Computed values

At the r2SCAN level, AuLiIn₂O₄ (No. 187) (under an applied pressure of 4 GPa) shows a lattice parameter a of 3.260 angstrom, a lattice parameter c of 11.88 angstrom, a ρ of 7.557 g/cc, a mean distance to the closest neighbouring atom of 1.958 angstrom and an average of the 2 shortest interatomic distances from the Li site of 1.744 angstrom. According to SevenNet-l3i5 (machine-learned potential), α-VIr (No. 65) (-1.5% strain along [100], no Poisson relaxation) (remark: doubtful: it relaxed to a cell whose proportions differ from the given one's by over 8%; without LO-TO splitting) has a highest phonon wavenumber at q = 0 (without LO–TO splitting) of 275 1/cm. At the PBEsol level, CaZnSn (No. 216) shows a formation energy per atom of -0.5 eV/atom. According to r2SCAN, RuNi4Al5 (P4/mmm) has an electronic density of states near the Fermi level (within about 0.2 eV) of 0.459 states/eV per atom. At the revTPSS level, Ga₂Al₂N₃Sb (No. 35) shows an electronic density of states near the Fermi level (within about 0.2 eV) of 0.310 states/eV per atom. At the HSE06 level, BaTe (Pm-3m) (-1% biaxial strain in the (001) plane) shows a theoretical minimum direct band gap of 1.667 eV. At the rev-vdW-DF2 level, ordered In₀.₅Ga₀.₅S (No. 160) ((0001)-plane biaxial strain: -2%) shows an elastic strain energy of 6.641 meV atom⁻¹ and an average in-plane normal stress (+ tensile, − compressive) of -2.276 GPa. At the r²SCAN+D3(BJ)-ATM level, Sr₂ZrTiO₆ (No. 12) ((001)-plane biaxial strain: -0.8%) shows a static relative permittivity of 59. According to PBEsol, Hg₂Be₃S₄Se (No. 160) has an elastic stiffness c44 of 25.15 GPa, a ν_H of 0.324, a polycrystalline P-wave velocity of 4.372 km/s, an isotropic aggregate V_S of 2.229 km/s and a Debye temperature from elastic constants of 280.6 K. According to r²SCAN+rVV10, SnCl₂ (No. 12) ((100)-plane biaxial strain: -1.2%) has a d_max from Cl to its first coordination shell of 2.906 angstrom and an out-of-plane strain normal to (100) of 2.139 %. At the N12 level, CdCN₂ (No. 166) shows a theoretical minimum direct band gap of 2.678 eV. At the LDA level, W₂Nb (No. 63) ((100)-plane biaxial strain: +2.4%, cell clamped out of plane) shows an electronic density of states near the Fermi level (within about 0.2 eV) of 0.438 states/eV per atom, an elastic strain energy of 36.60 meV atom⁻¹ and an average in-plane normal stress (+ tensile, − compressive) of 14.57 GPa. According to PBEsol, MoMnFeAl (No. 99) has a volume of 12 Å3/atom. At the PET-OMat-S (machine-learned potential) level, Cu₂ZnPbSe₄ (No. 82) shows a formation energy per atom of -0.3 eV/atom. At the PBEsol level, InAu₂Sb (No. 166) (ε_[1-100] = +1.6%, uniaxial) shows a volume of 22 Å3/atom. According to PBEsol, Sc₂Co₃Ga (No. 166) (ε_[1-100] = +0.5%, uniaxial) has a volume of 14 Å3/atom.